Computed values

compound	space group	method	remark	net magnetic moment [μB per atom]
AuCu3-type lanthanum tristannide	-	r2SCAN+rVV10	-	0.0
orthorhombic RbMoO2(AsO4)	Fddd	DFT-HSE06	-	0.0
monoclinic barium superoxide (Ba(O2)2)	C2/c	DFT-r2SCAN	the magnetic order is undecided	0.4
orthorhombic Ca2ScO3	Immm	DFT-r2SCAN	-	0.0
Zr5N6	P63/mcm	DFT-r2SCAN	-	0.0
ZrPtAl	P-62m	DFT-r2SCAN	-	0.0
trigonal BaPdTeO6	P312	DFT-r2SCAN	-	0.0
orthorhombic NaCuHf2Se5	Cmcm	r2SCAN+rVV10	-	0.0